1. Sr<sub>2</sub>ScO<sub>3</sub>Cl (No. 129): SevenNet-l3i5+D3(BJ) (machine-learned potential) bulk modulus K 80 GPa
2. L12 Pt<sub>3</sub>Ag, +1.6% [001] uniaxial strain: rVV10 lowest optical phonon frequency at Γ (imaginary shown as negative) 109.9 cm⁻¹